First-principles data

[RPBE] Mo-for-Si substitution at the CSL interface of tetragonal MoSi2(110) and TiN(111) (Ti-terminated), one antisite atom per 0.71 nm², matched at 4:9 surface cells, rotated by 0.1°, TiN strained by 0.9% and 0.6% (remark: the same calculation in r2SCAN missed its lab check; an idealized interface, with no sites tried inside the TiN; the conductor would break within itself first): work-of-separation change per antisite atom, Rice–Wang, TiN fracture surface (embrittling if negative) = 1.60 eV